compound  symmetry  case  method  remark  result
Al6C3N2  R-3m  Si substituting for C (4-fold site), 1 in 12  GAM  -  substitution energy 3.20 eV
D024 Pt₃Zr  P6₃/mmc, #194  Hf_Zr (site 2 of 2), 1 of 8 replaced  WC  -  density of states within about 0.4 eV of the Fermi level 0.207 states/eV per atom
Sn₈PdAgNi₄  C2/m, #12  -  SG4  doubtful: it includes the strain energy of another functional's geometry  energy of mixing from Ni2AgSn4 and Ni2PdSn4 in the R-3m structure -0.219 meV/atom
RbO2F2  C2/m  (100) surface, 6.7 Å film  HSEsol  doubtful: it includes the strain energy of another functional's geometry  surface energy -0.02 J/m²